{"compound": "polar Ab Bc configuration of parallel bilayer BN", "system": "2 GPa out-of-plane compression, bottom-to-top site notation, anions capitalized", "method": "r2SCAN+rVV10", "remark": "not checked against measurements", "vertical distance between the nearest atomic planes of adjacent layers [angstrom]": 3.146, "electrostatic potential jump from the vacuum below to the vacuum above [mV]": 166.7, "rigid-layer shear mode frequency [1/cm]": 45.0, "interlayer breathing mode frequency in the rigid-layer approximation [1/cm]": 114.3, "change in average atomic-site electrostatic potential from the bottom layer to the top layer [mV]": 162.5, "electron transfer from the bottom layer to the top layer [×10¹² cm⁻²]": -4.57}